First-principles data

We ran r2SCAN on Li2P2Se6 (C2/m) and found that its electron band mass is 1.40 m_e.
When wurtzite BeTe (P63mc) is calculated with r2SCAN, the electron band mass is 0.36 m_e.